Crystal  Case  Method  Remark  Result
the gas-phase addition RuO4 + HCHO → RuO2(HCOO)(OH)  -  r2SCAN-D4//ωB97X-D3(BJ)  not checked against measurements; spin-contaminated; part of the path wasn't followed, so the barrier may be higher  ΔH‡(298 K) relative to separated reactants on the singlet surface 11.6 kJ mol⁻¹
wurtzite GaN with Mg on 2.08% of the cation sites and O on 2.08% of the anion sites  stress-free, one quasi-random Ga47MgN47O cell  DFT-HSE06  not checked against measurements  open-circuit longitudinal sound velocity along the c axis 8.13 km/s
amorphous SiO2 with 4.1 OH per nm²  reaction O-H* + O-Hf(NEtMe)3* → (O)2Hf(NEtMe)2* + HNEtMe (later ligand exchange; following O-H* + Hf(NEtMe)4 → O-Hf(NEtMe)3* + HNEtMe; the grafted Hf is bonded to one O of the surface), 1.45 nm² cell  RPBE//r2SCAN+rVV10  not checked against measurements; may be largely strain; one patch of a glass that a learned potential made  reaction energy including product desorption -0.84 eV; reaction energy ΔE before by-product desorption, products adsorbed -0.48 eV; desorption energy of the gas-phase product -0.36 eV
bare Mo(110)  reaction Mo(NtBu)2(NMe2)2 → Mo(NtBu)2(NMe2)* + NMe2* (Mo(NtBu)2(NMe2)2 = bis(tert-butylimido)bis(dimethylamido)molybdenum) at a full inhibitor layer of butanal (bound by butanal → C4H7O* + ½ H2; 5.9 per nm²), less one molecule per cell,, 1.54 nm² cell, gas at 10 Pa  transition-state theory on optB88-vdW//r2SCAN+rVV10  not checked against measurements; a structure isn't fully relaxed; from a constrained structure, not a true saddle; the final products' energy is unknown; with estimated vibrations  log10(net TOF / s⁻¹) at 150 °C, without competing reactions -55.3; log10(net TOF / s⁻¹) at 250 °C, without competing reactions -46.1; log10(net TOF / s⁻¹) at 350 °C, without competing reactions -39.9